[DFT (LDA)] CdNiO2 [P3m1], (11-20) surface, 6.5 Å film: surface energy = 0.7 J/m2
[DFT-PBEsol] InBNP [R3m], (11-20) surface, 5.1 Å film (remark: doubtful: it includes the strain energy of another functional's geometry): surface energy = 1.2 J/m2
[DFT (LDA)] ordered Mg0.5Zn0.5F2 [P-421m], (100) surface, 9.5 Å film (remark: doubtful: it includes the strain energy of another functional's geometry): surface energy = 0.9 J/m2
[MACE-MPA-0 (machine-learned potential)] ordered Sn0.8Ge0.2S0.6Te0.4 [R3m], (010) surface, 6.2 Å film: surface energy = 0.3 J/m2